Computed values

Formula; Space group; System; Theory; Remark; Result
monoclinic HfO2; P21/c; F on O's site next to interstitial F, charge 0, on the O site with 3 Hf at 2.04 to 2.14 Å, atom: Hf with 6 O at 2.04 to 2.29 Å and 2 F at 2.27 to 2.47 Å, 2.3 Å from the defect; r2SCAN ΔSCF; "such values missed their lab check, which had only other elements; the frozen core may make Hf's shifts 10 to 20% too large"; "core-level Hf 4f binding-energy shift (relative to the perfect crystal) 0.58 eV; initial-state part of the Hf 4f shift (relative to the perfect crystal) 0.59 eV; final-state (screening) part of the Hf 4f shift (relative to the perfect crystal) -0.01 eV"
m-HfO2(001) on a-SiO2; -; "Hf atom (bonded to 8 O at 2.02 to 2.52 Å; 2.3 Å from the defect's centre; 1.1 Å into the monoclinic HfO2 from the interface) at an O vacancy (charge +2; 1.8 Å into the monoclinic HfO2 from the interface) in a stack"; r2SCAN ΔSCF on HSE06 geometries; "atoms' shifts narrowly missed their lab check; one small model of the interface; atoms move off their sites; the frozen core made Hf's shifts 21% too large in test molecules"; core-level Hf 4f binding-energy shift (relative to the mean line inside the monoclinic HfO2 without the defect) 1.52 eV
HfO2 on Al2O3 (both amorphous); -; "Hf atom (bonded to 6 O at 1.98 to 2.65 Å and 1 Al at 2.90 Å; 1.8 Å from the defect's centre; 0.3 Å into the amorphous HfO2 from the interface) at an O vacancy (charge 0; 0.5 Å into the amorphous Al2O3 from the interface) in a stack"; r2SCAN ΔSCF on HSE06 geometries; "atoms' shifts narrowly missed their lab check; one small model of the interface; the frozen core made Hf's shifts 21% too large in test molecules"; core-level Hf 4f binding-energy shift (relative to the same atom without the defect) -0.61 eV